Computed values

Crystal  Symmetry  Case  Functional  Volume [A^3/atom]
Cu₂HgSnSe₂Te₂  Fmm2, no. 42  +1% axial strain in the [010] direction  r2SCAN  27.5